Calculated properties

When NbVRh2Pt2Zn2 (C222) is calculated with OFR2, the formation energy is -0.54 eV per atom.
We ran r2SCAN-L on Hf3Zn2In (P4/mmm) and found that its electronic density of states near the Fermi level (within about 0.2 eV) is 0.818 states/eV per atom.
When SrRu2Si2 (I4/mmm) is calculated with PET-OMAD-S (machine-learned potential) (remark: without LO-TO splitting), the highest Γ-point phonon frequency is 387 1/cm.
We ran optB88-vdW on vacancy-ordered double perovskite Cs2SnBr6 (Fm-3m) and found that its theoretical minimum direct energy gap is 0.946 eV.
When Ta3Pd2 (I4/mmm) (+2% biaxial strain in the (001) plane, other dimensions held) is calculated with SevenNet-0 (machine-learned potential), the E(ε) − E(0) is 16.54 meV per atom and the avg. in-plane stress (+ = tension) is 7.362 GPa.
When MnPtO3 (R-3) is calculated with MACE-MPA-0 (machine-learned potential), the cell volume per atom is 11.9 Å³ per atom.
When HfZrGe (P4/nmm) is calculated with r2SCAN meta-GGA, the density is 9.613 g/cm³, the average nearest-neighbor distance is 2.764 Å, the unit cell dimension a is 3.930 Å, the lattice parameter c is 7.658 Å and the mean distance d_avg of the 5 nearest atoms from the Hf site is 2.835 Å.
When Ge5Pb3C6 (Cm) is calculated with r2SCAN+rVV10 (remark: doubtful: it includes the strain energy of another functional's geometry), the formation energy is 0.69 eV per atom.
We ran PET-OMat-S (machine-learned potential) on CrPt2 (Immm) (remark: not the ground state) and found that its G_VRH is 87.89 GPa, its Young's modulus (Voigt–Reuss–Hill average) is 224.1 GPa, its ν_H is 0.275, its longitudinal wave speed c_L in a polycrystal is 4.093 km/s, its polycrystalline transverse sound velocity is 2.280 km/s and its Θ_D (elastic) is 310.2 K.
We ran DFT-LDA on HfZrS2Te2 (P-3m1) and found that its electronic density of states near the Fermi level (within about 0.2 eV) is 0.310 states/eV per atom.
When WRu3Si2 (P4/mmm) is calculated with vdW-DF-C09, the theoretical band gap is 0.00 eV.
We ran HSE06 hybrid DFT on Sc2HfAu (P4/mmm) (on the lattice of Sc2HfCu) and found that its softest optical mode frequency at q = 0 (negative if unstable) is 86.88 1/cm.
When Na2CdSiSe4 (I-4) is calculated with r2SCAN meta-GGA, the theoretical minimum direct energy gap is 2.674 eV.
We ran HSE06 hybrid DFT on CsLiCd3O4 (Cm) and found that its unit cell dimension a is 12.21 Å, its unit-cell edge length b is 3.761 Å, its lattice parameter c is 8.627 Å, its density is 6.212 g/cm³, its average nearest-neighbor distance is 2.210 Å and its interaxial angle β in the conventional cell is 133.1 °.
When Mg3Cu2ZnSi2 (P3m1) is calculated with DFT (PBEsol), the formation energy is -0.05 eV per atom.
When CdZnS2 (R3m) is calculated with PET-OMat-S (machine-learned potential), the cell volume per atom is 23.1 Å³ per atom.
When In3AlSb2As2 (Pmm2) is calculated with MACE-MPA-0 (machine-learned potential), the bulk modulus B_0 is 47 GPa.
We ran HSEsol on La4Mg3Ga (R-3m) (-1.5% uniaxial strain along [1-100]) and found that its theoretical band gap is 0.00 eV.
When RhCoP (P4/nmm) is calculated with HSE06 hybrid DFT, the formation energy is -0.58 eV per atom.
We ran DFT (PBEsol) on YTi2Fe3 (P4/mmm) (remark: without LO-TO splitting) and found that its highest Γ-point phonon frequency is 352 1/cm.
When Ag2In (Fd-3m) is calculated with DFT-LDA, the electronic density of states near the Fermi level (within about 0.2 eV) is 0.327 states/eV per atom.
When CsNa2BiBr6 (R3) (-2.4% biaxial strain in the (0001) plane) is calculated with r2SCAN meta-GGA, the cell volume per atom is 34.6 Å³ per atom.
When MgZnO2 (P3m1) (+2% biaxial strain in the (0001) plane, other dimensions held) is calculated with r2SCAN meta-GGA, the average nearest-neighbor distance is 2.000 Å, the shortest bond length from O to its first coordination sphere is 1.991 Å and the maximum distance from O to its first-shell neighbors is 2.016 Å.
When In3GaSbAs3 (R3m) is calculated with r2SCAN meta-GGA, the density is 5.523 g/cm³, the average nearest-neighbor distance is 2.599 Å, the unit cell dimension a is 4.324 Å, the lattice parameter c is 42.37 Å and the mean distance d_avg of the 4 nearest atoms from the Sb site is 2.698 Å.
We ran DFT-LDA on AlW2Mo5 (I4/mmm) and found that its electronic density of states near the Fermi level (within about 0.2 eV) is 0.689 states/eV per atom.
When Cs4Na2PAs (P-6m2) is calculated with PET-MAD-S 1.6 (machine-learned potential), the G_VRH is 7.57 GPa, the Young's modulus (Voigt–Reuss–Hill average) is 18.72 GPa, the c11 is 26.52 GPa, the c12 is 9.07 GPa, the c13 is 9.16 GPa and the c33 is 10.87 GPa.
We ran r2SCAN meta-GGA on LaTeO3F (P-1) (+0.5% uniaxial strain along [100]) and found that its softest optical mode frequency at q = 0 (negative if unstable) is 37.52 1/cm, its average high-frequency dielectric constant is 3.059 and its directionally averaged long-wavelength refractive index is 1.749.
When L12 Pt3Ag (Pm-3m) (+2% uniaxial strain along [110], other dimensions held) is calculated with optB86b-vdW, the theoretical band gap is 0.00 eV.
We ran r2SCAN meta-GGA on Cu2CdSiSSe3 (Cm) (+1.6% uniaxial strain along [100]) and found that its theoretical band gap is 0.84 eV.
We ran PET-OMat-S (machine-learned potential) on Co3NiCu2In2 (Fmmm) (remark: doubtful: the cell and its end members may not have kept one structure) and found that its excess enthalpy over a mechanical mixture of P4/mmm Ni2CuIn and P4/mmm Co2CuIn is 10.52 meV per atom.
When AuPS2 (Pm) is calculated with PBE0, the theoretical minimum direct energy gap is 2.304 eV.
When Ca2VNi2 (C2/m) is calculated with DFT (PBEsol), the longitudinal wave speed c_L in a polycrystal is 4.949 km/s, the polycrystalline transverse sound velocity is 2.600 km/s and the Θ_D (elastic) is 324.8 K.